Calculated properties

Task: estimate the MACE-MPA-0 (machine-learned potential) result for Co2 Ir1 Rh1 in R-3m.
Answer: C44 115.2 GPa, Poisson's ratio (Voigt–Reuss–Hill average) 0.267, polycrystalline longitudinal sound velocity 5.720 km/s, v$_{t}$ (polycrystal) 3.226 km/s and θ$_{D}$ from elastic constants 454.6 K

Q: What does PET-OMat-S (machine-learned potential) give for O6 Sr2 Ta1 Zr1 in P4/mmm?
A: The C44 is 51.17 GPa.

Q: What does MACE-MPA-0 (machine-learned potential) give for NaLiTa2O6 in R3?
A: The C44 is 65.31 GPa, the Poisson's ratio (Voigt–Reuss–Hill average) is 0.222, the polycrystalline longitudinal sound velocity is 5.345 km/s, the v$_{t}$ (polycrystal) is 3.196 km/s and the θ$_{D}$ from elastic constants is 463.6 K.

Task: estimate the MACE-MPA-0 (machine-learned potential) result for C1 Hf1 N1 W1 in R3m.
Answer: C44 143.5 GPa, Poisson's ratio (Voigt–Reuss–Hill average) 0.320, polycrystalline longitudinal sound velocity 5.451 km/s, v$_{t}$ (polycrystal) 2.807 km/s and θ$_{D}$ from elastic constants 420.1 K

Q: What does PBE give for Hg2 S3 Se1 Zn2 in P3m1?
A: The C44 is 18.33 GPa, the Poisson's ratio (Voigt–Reuss–Hill average) is 0.333, the polycrystalline longitudinal sound velocity is 3.651 km/s, the v$_{t}$ (polycrystal) is 1.826 km/s and the θ$_{D}$ from elastic constants is 210.8 K.

Task: estimate the PET-OMAD-S+D3(BJ) (machine-learned potential) result for ordered Ga$_{0.5}$Al$_{0.5}$N in P-4m2.
Answer: C44 153.4 GPa

Q: What does LAK give for cubic perovskite SrHfS$_{3}$?
A: The C44 is 33.58 GPa, the Poisson's ratio (Voigt–Reuss–Hill average) is 0.281, the polycrystalline longitudinal sound velocity is 5.349 km/s, the v$_{t}$ (polycrystal) is 2.954 km/s and the θ$_{D}$ from elastic constants is 336.2 K.

Q: What does MACE-MPA-0 (machine-learned potential) give for Th2Zn17 in R-3m?
A: The C44 is 47.13 GPa, the Poisson's ratio (Voigt–Reuss–Hill average) is 0.275, the polycrystalline longitudinal sound velocity is 4.333 km/s, the v$_{t}$ (polycrystal) is 2.415 km/s and the θ$_{D}$ from elastic constants is 314.0 K.

Q: What does SevenNet-l3i5 (machine-learned potential) give for Zr4S7Se in R3m?
A: The C44 is 20.61 GPa.

Q: What does MACE-MPA-0 (machine-learned potential) give for Ca1 O2 S1 Ti1 in P4/mmm?
A: The C44 is 44.35 GPa, the Poisson's ratio (Voigt–Reuss–Hill average) is 0.258, the polycrystalline longitudinal sound velocity is 8.052 km/s, the v$_{t}$ (polycrystal) is 4.597 km/s and the θ$_{D}$ from elastic constants is 619.0 K.

Task: estimate the r²SCAN result for Cd2 Hg1 S1 Te2 in P3m1.
Answer: C44 12.55 GPa, Poisson's ratio (Voigt–Reuss–Hill average) 0.355, polycrystalline longitudinal sound velocity 3.213 km/s, v$_{t}$ (polycrystal) 1.522 km/s and θ$_{D}$ from elastic constants 160.9 K

Experimentally, CdTe (F-43m) has a Poisson's ratio of 0.4 and a Debye temperature of 162 K. Experimentally, CdTe (zincblende, F-43m) has a longitudinal speed of sound of 3.4 km/s (300 K) and a transverse speed of sound of 1.7 km/s (300 K).
Q: What does MACE-MPA-0+D3(BJ) (machine-learned potential) give for cinnabar-type CdTe in P3221?
A: The C44 is 18.57 GPa, the Poisson's ratio (Voigt–Reuss–Hill average) is 0.337, the polycrystalline longitudinal sound velocity is 3.325 km/s, the v$_{t}$ (polycrystal) is 1.648 km/s and the θ$_{D}$ from elastic constants is 175.9 K.